First-principles data

Task: estimate the PBEsol on r2SCAN geometries result for Na_{Nb} in NbSi₂ (P6₂22, hexagonal) (element-rich limits at μ_i = μ_i(pure element) or where a vacancy formation energy reaches zero, other compounds neglected) (remark: not checked against measurements).
Answer: heat of solution of bulk sodium at the Nb-rich limit 4.17 eV and heat of solution of bulk sodium at the Si-rich limit 2.19 eV

Task: estimate the RPBE on r2SCAN geometries result for Nb on W's site in W (Pm-3n) (the lowest of the inequivalent sites) (remark: not checked against measurements).
Answer: dissolution energy of Nb, referenced to bulk Nb -0.13 eV

Task: estimate the r2SCAN result for Sn_{Al} in NbAl₃ (I4/mmm, tetragonal) (lowest-energy inequivalent site) (remark: not checked against measurements).
Answer: Sn impurity formation energy, referenced to bulk Sn and bulk Al 0.83 eV

Q: What does DD-PBE0 on r2SCAN geometries give for an interstitial Ni atom in organosilicate glass (SiCOH) with one methyl per three Si atoms (charge -1, Fermi level at the gap centre, ⟨lowest-energy site⟩ averaged over the simulation cells) (remark: not checked against measurements; the glass is a bond-switching model)?
A: The solution energy relative to a free nickel atom is 2.37 eV.

Q: What does r2SCAN give for Cdᵢ in ZrB₂ (P6/mmm, hexagonal) (remark: not checked against measurements; may not be converged with the cell's size; it pushes an atom of B off its site)?
A: The dissolution energy of Cd, referenced to bulk Cd is 10.82 eV.

Task: estimate the RPBE on r2SCAN geometries result for Hf_{Ti} in Ti₂AlN (P6₃/mmc, hexagonal) (remark: not checked against measurements).
Answer: Hf impurity formation energy, referenced to bulk Hf and bulk Ti 0.46 eV

Task: estimate the r2SCAN result for the bound F–vacancy pair, with the vacancy on the Zr site, in ZrC (Fm3̄m, cubic) (F in a Zr vacancy surrounded by 5 Zr and 2 C, C host atoms displaced from ideal sites, vacancy creation included, F supplied from F₂ gas, removed Zr to pure Zr) (remark: not checked against measurements).
Answer: dissolution energy neglecting zero-point vibrations 2.59 eV and E_sol (with ZPE) 2.61 eV

Task: estimate the r2SCAN result for one additional Ir atom in an amorphous SiOₓ network with x = 1.75 (charge -1, Fermi level at the gap centre, ⟨lowest-energy site⟩ averaged over the simulation cells) (remark: not checked against measurements; the glass is a bond-switching model).
Answer: E_sol (ref. bulk Ir) 2.65 eV and solution energy relative to a free iridium atom -4.45 eV

Task: estimate the RPBE on r2SCAN geometries result for an extra Mg atom in amorphous Ir45Ta55 (relaxed from the largest voids, mean over sites) (remark: not checked against measurements; a learned potential made the glass).
Answer: E_sol (ref. bulk Mg) 0.91 eV and saddle-point energy of the lowest-barrier hop relative to bulk Mg 2.42 eV

Q: What does PBEsol on r2SCAN geometries give for Cd_{W} in WSi₂ (I4/mmm, tetragonal) (remark: not checked against measurements; may not be converged with the cell's size)?
A: The Cd impurity formation energy, referenced to bulk Cd and bulk W is 4.68 eV.

Task: estimate the PBEsol on r2SCAN geometries result for Zn on Al's site in Ru2Al3 (I4/mmm) (the lowest of the inequivalent sites) (remark: not checked against measurements).
Answer: Zn impurity formation energy, referenced to bulk Zn and bulk Al 1.16 eV

Q: What does PBEsol on r2SCAN geometries give for Os on Ta's site in TaN (P-6m2) (rich limits set by the pure elements or spontaneous vacancies, ignoring other compounds) (remark: not checked against measurements)?
A: The heat of solution of bulk osmium at the Ta-rich limit is 4.75 eV and the heat of solution of bulk osmium at the N-rich limit is 2.08 eV.

Task: estimate the r2SCAN result for Nbᵢ in Ta₅N₆ (P6₃/mcm, hexagonal) (remark: not checked against measurements; the ideal crystal is unstable in this method).
Answer: dissolution energy of Nb, referenced to bulk Nb 1.43 eV

Task: estimate the RPBE on r2SCAN geometries result for Mgᵢ in NbC (Fm3̄m, cubic) (remark: not checked against measurements; the ideal crystal is unstable in this method).
Answer: dissolution energy of Mg, referenced to bulk Mg 8.53 eV

Q: What does HSE06 on r2SCAN geometries give for an extra Ni atom in hydrogenated amorphous silicon carbide (SiC:H) with 42% H (charge +1, Fermi level at mid-gap, mean over cells' lowest sites) (remark: not checked against measurements; the glass is a bond-switching model; the glass settled further in some cells)?
A: The solution energy relative to a free nickel atom is -1.32 eV.

Task: estimate the RPBE on rescaled r2SCAN geometries result for Sᵢ in Ni₃Al (Pm3̄m, cubic) (ground-state configuration, S adjacent to 6 Ni, S₂ gas as the S reservoir) (remark: not checked against measurements; run without spin, though r2SCAN would give the crystal moments).
Answer: dissolution energy neglecting zero-point vibrations 0.69 eV and solution energy with zero-point vibrational energy (ZPVE) evaluated at the r2SCAN level 0.76 eV

Q: What does r2SCAN give for In_{Si} in RhSi (Pnma, orthorhombic) (remark: not checked against measurements)?
A: The In impurity formation energy, referenced to bulk In and bulk Si is 1.86 eV.

Task: estimate the r2SCAN result for Irᵢ in Ti (P6₃/mmc, hexagonal) (remark: not checked against measurements).
Answer: dissolution energy of Ir, referenced to bulk Ir 0.11 eV

Q: What does HSE06 on r2SCAN geometries give for an excess In atom in non-crystalline La₂Si₂O₇ (charge +1, Fermi level at the gap centre, ⟨lowest-energy site⟩ averaged over the simulation cells) (remark: not checked against measurements; a learned potential made the glass)?
A: The solution energy relative to a free indium atom is -1.55 eV.

Task: estimate the r2SCAN result for Sn_{Si} in Ti₃SiC₂ (P6₃/mmc, hexagonal) (remark: not checked against measurements).
Answer: Sn impurity formation energy, referenced to bulk Sn and bulk Si 0.42 eV

Q: What does PBEsol on r2SCAN geometries give for Nb_{Si} in TaSi₂ (P6₂22, hexagonal) (element-rich limits at μ_i = μ_i(pure element) or where a vacancy formation energy reaches zero, other compounds neglected) (remark: not checked against measurements)?
A: The heat of solution of bulk niobium at the Ta-rich limit is 1.35 eV and the heat of solution of bulk niobium at the Si-rich limit is 2.22 eV.

Q: What does PBEsol on r2SCAN geometries give for In_{N} in ZrN (Fm3̄m, cubic) (element-rich limits at μ_i = μ_i(pure element) or where a vacancy formation energy reaches zero, other compounds neglected) (remark: not checked against measurements)?
A: The heat of solution of bulk indium at the Zr-rich limit is 6.87 eV and the heat of solution of bulk indium at the N-rich limit is 9.84 eV.

Task: estimate the HSE06 on r2SCAN geometries result for an extra Ru atom in amorphous TeO2 (charge +3, Fermi level at mid-gap, mean over cells' lowest sites) (remark: not checked against measurements; a learned potential made the glass).
Answer: solution energy relative to a free ruthenium atom -4.41 eV

Q: What does RPBE on r2SCAN geometries give for Ga_{Al} in OsAl (Pm3̄m, cubic) (remark: not checked against measurements)?
A: The Ga impurity formation energy, referenced to bulk Ga and bulk Al is 0.98 eV.